Computed values

When a neutral Y vacancy defect (next to 3 Si and 3 Te) in SbSi2Te3Y6 (P-1, No. 2) (relative to the pure elements, supercell of 36 atoms) is calculated with HSE06 (remark: doubtful: it includes the strain energy of another functional's geometry), the formation energy is 4.58 eV.
When a neutral Sr vacancy defect in Cu4Ge3SnSr2 (P-4m2, No. 115) (relative to the pure elements, supercell of 30 atoms) is calculated with r2SCAN+D3(BJ)-ATM, the formation energy is 4.00 eV.
We ran PBEsol on a neutral Mo vacancy defect (site 3 of 3) in C8CrMo3W4 (Amm2, No. 38) (relative to the pure elements, supercell of 32 atoms) and found that its formation energy is 6.24 eV.
When a neutral Fe vacancy in Hf5Fe2Au (I4/mcm) (32-atom cell, from the pure elements) is calculated with r2SCAN+rVV10 (remark: doubtful: it includes the strain energy of another functional's geometry), the formation energy is 1.33 eV.